Task: estimate the PBE0@PBE result for cubic Cs4ZnCl6 [Im-3m] (P = 3 GPa).
Answer: calculated Eg 6.23 eV

Task: estimate the PBE+SOC result for rhombohedral LiICl2 [R-3m] (P = 4.5 GPa).
Answer: calculated Eg 0.76 eV